formula  symmetry  system  functional  remark  result
MgCd₂S₂Se  Imm2  Sb-on-Se substitution, 1 out of 5  DFT-PBEsol  -  net μ_spin per cell 1 Bohr magnetons; largest local spin magnetic moment μ_spin 0.272 Bohr magnetons
gallium selenide (GaSe)  P-6m2  Au-on-Se substitution (site 2 of 2), 1 out of 16  DFT (LDA)  doubtful  net μ_spin per cell 0.219 Bohr magnetons; largest local spin magnetic moment μ_spin 0.030 Bohr magnetons
MgGeO₃ ilmenite  -  Nb-on-Ge substitution, 1 out of 8  DFT-PBEsol  -  net μ_spin per cell 0.926 Bohr magnetons; largest local spin magnetic moment μ_spin 0.574 Bohr magnetons
Ge₃Si₃N₈  Cc  neutral Si monovacancy (site 1 of 3), 28-site supercell  PBEsol+SOC  -  net μ_spin per cell 4 Bohr magnetons; largest local spin magnetic moment μ_spin 0.629 Bohr magnetons; max. abs. orbital moment on a single atom 0.002 Bohr magnetons
Na3CrH6  R-3  Cd substituting for Cr, 1 in 7  DFT-PBEsol  -  net μ_spin per cell 17 Bohr magnetons; largest local spin magnetic moment μ_spin 2.185 Bohr magnetons
BaSi₄O₉  P-6c2  Zn-on-Si substitution (6-fold site), 1 out of 8  DFT-r2SCAN  -  net μ_spin per cell 2 Bohr magnetons; largest local spin magnetic moment μ_spin 0.243 Bohr magnetons
cubic BaFeO₃  -  B-on-O substitution, 1 out of 24  HSE12s  -  net μ_spin per cell 35 Bohr magnetons; largest local spin magnetic moment μ_spin 4.176 Bohr magnetons
SrPdBi2O6  R3  Si substituting for Bi (site 2 of 2), 1 in 8  SCAN+rVV10  -  net μ_spin per cell 1 Bohr magnetons; largest local spin magnetic moment μ_spin 0.217 Bohr magnetons